Task: estimate the r²SCAN result for magnesium metagermanate [C2/m, #12].
Answer: enthalpy of formation -2.34 eV atom⁻¹
Experimentally, MgGeO3 (phase not stated) has a formation enthalpy of -1208.3 kJ/mol, or -2.5046 eV/atom (298 K).

Task: estimate the r²SCAN+rVV10 result for Y2Pt2Te5 [C2/m, #12].
Answer: enthalpy of formation -0.95 eV atom⁻¹